Simulation summary

dissociative electron attachment to gas-phase OsF producing Os⁻ and F was studied in r2SCAN-D4//ωB97X-D3(BJ) (remark: not checked against measurements; includes a large, rough spin-orbit shift), where its thermodynamic threshold energy at 0 K equals 3.65 eV.

the gas-phase dissociative electron attachment e⁻ + SiPhF2 → SiPhF⁻ + F was studied in ωB97M-V//ωB97X-D3(BJ) (remark: not checked against measurements), where its thermodynamic threshold energy at 0 K equals 4.15 eV.

Within PBE0-D3(BJ)//ωB97X-D3(BJ), the gas-phase dissociative ionization e⁻ + ZrCpMe3 → ZrCpMe2⁺ + CH3 + 2 e⁻ (remark: not checked against measurements) is found to have a thermodynamic threshold energy at 0 K of 8.84 eV.

the gas-phase dissociative electron attachment e⁻ + MgH(NMe2) → MgH⁻ + NMe2 was studied in ωB97M-V//ωB97X-D3(BJ) (remark: not checked against measurements), where its thermodynamic threshold energy at 0 K equals 2.12 eV.

the gas-phase dissociative electron attachment e⁻ + TaO(OMe)2 → TaO(OMe) + OCH3⁻ was studied in r2SCAN-D4//ωB97X-D3(BJ) (remark: not checked against measurements), where its thermodynamic threshold energy at 0 K equals 3.60 eV.

Within r2SCAN-D4//ωB97X-D3(BJ), the gas-phase dissociative ionization e⁻ + TiCl3(StBu) → TiCl2(StBu)⁺ + Cl + 2 e⁻ (remark: not checked against measurements) is found to have a thermodynamic threshold energy at 0 K of 11.43 eV.

the gas-phase ion-pair formation e⁻ + Rh(thd)(CO) → Rh(thd)⁻ + CO⁺ + e⁻ (thd: 2,2,6,6-tetramethyl-3,5-heptanedionato) was studied in r2SCAN-D4//ωB97X-D3(BJ) (remark: not checked against measurements; a ground state's spin is unsure), where its thermodynamic threshold energy at 0 K equals 15.71 eV.

Within CCSD(T)//ωB97X-D3(BJ), the process IrO3(g) + e⁻ → IrO2(g) + O⁺(g) + 2e⁻ (remark: not checked against measurements; spin-contaminated) is found to have a thermodynamic threshold energy at 0 K of 17.66 eV.

SiCl(AsH3)⁺ formation from gas-phase SiCl2(AsH3) (e⁻ + SiCl2(AsH3) → SiCl(AsH3)⁺ + Cl + 2e⁻) was studied in r2SCAN-D4//ωB97X-D3(BJ) (remark: not checked against measurements), where its thermodynamic threshold energy at 0 K equals 10.86 eV.

Within PBE0-D3(BJ)//ωB97X-D3(BJ), the gas-phase ion-pair formation e⁻ + CoI(CO) → CoI⁻ + CO⁺ + e⁻ (remark: not checked against measurements; a ground state's spin is unsure) is found to have a thermodynamic threshold energy at 0 K of 14.32 eV.

Within B2GP-PLYP-D3(BJ)//ωB97X-D3(BJ), the gas-phase dissociative electron attachment e⁻ + InH2(NHMe) → InH(NHMe)⁻ + H (remark: not checked against measurements) is found to have a thermodynamic threshold energy at 0 K of 1.43 eV.

the gas-phase ion-pair formation e⁻ + ZrCp(NMe2)2 → ZrCp(NMe2)⁺ (rearranged) + NMe2⁻ + e⁻ was studied in r2SCAN-D4//ωB97X-D3(BJ) (remark: not checked against measurements), where its thermodynamic threshold energy at 0 K equals 8.42 eV.

the process SiHFCl2(g) + e⁻ → SiHFCl(g) + Cl⁺(g) + 2e⁻ was studied in CCSD(T)//ωB97X-D3(BJ) (remark: not checked against measurements), where its thermodynamic threshold energy at 0 K equals 17.78 eV.

CH3CFCH3⁺ formation from gas-phase CH3CHFCH3 (e⁻ + CH3CHFCH3 → CH3CFCH3⁺ + H + 2e⁻) (parent molecule: 2-fluoropropane) was studied in PBE0-D3(BJ)//ωB97X-D3(BJ), where its thermodynamic threshold energy at 0 K equals 11.03 eV.

Within CCSD(T)//ωB97X-D3(BJ), the gas-phase dissociative ionization e⁻ + C6H5F → C6H4F (SMILES Fc1[c]cccc1) + H⁺ + 2 e⁻ (parent molecule: fluorobenzene) is found to have a thermodynamic threshold energy at 0 K of 18.51 eV.

the gas-phase dissociative electron attachment e⁻ + Et2S2 → CH3CH2SSCH2CH2 + H⁻ (parent molecule: diethyl disulfide) was studied in CCSD(T)//ωB97X-D3(BJ) (remark: not checked against measurements), where its thermodynamic threshold energy at 0 K equals 3.54 eV.

Within PBE0-D3(BJ)//ωB97X-D3(BJ), ion-pair production in the gas phase (e + FeOBr → FeBr⁺ + O⁻ + e) (remark: not checked against measurements) is found to have a thermodynamic threshold energy at 0 K of 10.93 eV.

the gas-phase dissociative ionization e⁻ + Hf(OEt)3 → Hf(OEt)2⁺ + OEt + 2 e⁻ was studied in ωB97M-V//ωB97X-D3(BJ) (remark: not checked against measurements; a structure keeps a stray imaginary mode), where its thermodynamic threshold energy at 0 K equals 10.93 eV.

the gas-phase ion-pair formation e⁻ + BMe(OiPr) → BMe⁺ + OiPr⁻ + e⁻ was studied in PBE0-D3(BJ)//ωB97X-D3(BJ) (remark: not checked against measurements), where its thermodynamic threshold energy at 0 K equals 11.80 eV.

Within PBE0-D3(BJ)//ωB97X-D3(BJ), the gas-phase dissociative electron attachment e⁻ + Ti(MeCp)F3 → TiF3⁻ + MeCp (remark: not checked against measurements) is found to have a thermodynamic threshold energy at 0 K of 2.17 eV.

Within r2SCAN-D4//ωB97X-D3(BJ), electron-impact ion-pair formation from gas-phase GaCl2(PH3) producing GaCl2⁻ and PH3⁺ (remark: not checked against measurements) is found to have a thermodynamic threshold energy at 0 K of 7.25 eV.

the gas-phase dissociative ionization e⁻ + RuBr2(CO)2 → RuBr(CO)2 + Br⁺ + 2 e⁻ was studied in CCSD(T)//ωB97X-D3(BJ) (remark: not checked against measurements), where its thermodynamic threshold energy at 0 K equals 14.12 eV.

Within PBE0-D3(BJ)//ωB97X-D3(BJ), the gas-phase dissociative electron attachment e⁻ + SiBr(OMe)2 → SiBr(OMe)⁻ + OCH3 (remark: not checked against measurements) is found to have a thermodynamic threshold energy at 0 K of 2.13 eV.

Within PBE0-D3(BJ)//ωB97X-D3(BJ), the gas-phase dissociative electron attachment e⁻ + Si(NMe2)2 → Si(NMe2) + NMe2⁻ (remark: not checked against measurements) is found to have a thermodynamic threshold energy at 0 K of 2.98 eV.

the gas-phase dissociative ionization e⁻ + W(CO)5(N2) → W(CO)5 + N2⁺ + 2 e⁻ was studied in B2GP-PLYP-D3(BJ)//ωB97X-D3(BJ) (remark: not checked against measurements), where its thermodynamic threshold energy at 0 K equals 16.69 eV.

Within r2SCAN-D4//ωB97X-D3(BJ), F atom elimination from LaF3 upon gas-phase electron capture to leave the LaF2⁻ anion (remark: not checked against measurements) is found to have a thermodynamic threshold energy at 0 K of 5.92 eV.

WF2Cl3⁺ formation from gas-phase WF3Cl3 (e⁻ + WF3Cl3 → WF2Cl3⁺ + F + 2e⁻) was studied in CCSD(T)//ωB97X-D3(BJ) (remark: not checked against measurements; some of this molecule's thresholds have a large triples correction), where its thermodynamic threshold energy at 0 K equals 12.73 eV.

Within CCSD(T)//ωB97X-D3(BJ), the gas-phase dissociative ionization e⁻ + RuHF2 → RuF2⁺ + H + 2 e⁻ (remark: not checked against measurements) is found to have a thermodynamic threshold energy at 0 K of 12.80 eV.

ion-pair production in the gas phase (e + InI3 → InI2⁺ + I⁻ + e) was studied in CCSD(T)//ωB97X-D3(BJ) (remark: not checked against measurements), where its thermodynamic threshold energy at 0 K equals 6.96 eV.

the gas-phase ion-pair formation e⁻ + ZnMe2(py) → ZnMe(py)⁺ + CH3⁻ + e⁻ (py: pyridine) was studied in B2GP-PLYP-D3(BJ)//ωB97X-D3(BJ) (remark: not checked against measurements), where its thermodynamic threshold energy at 0 K equals 7.65 eV.

dissociative electron attachment to gas-phase TeO2Cl yielding O⁻ and TeOCl was studied in ωB97M-V//ωB97X-D3(BJ) (remark: not checked against measurements), where its thermodynamic threshold energy at 0 K equals 0.82 eV.

Within r2SCAN-D4//ωB97X-D3(BJ), the gas-phase ion-pair formation e⁻ + SnMe3(CH2tBu) → SnMe3⁻ + CH2tBu⁺ (rearranged) + e⁻ (remark: not checked against measurements) is found to have a thermodynamic threshold energy at 0 K of 7.53 eV.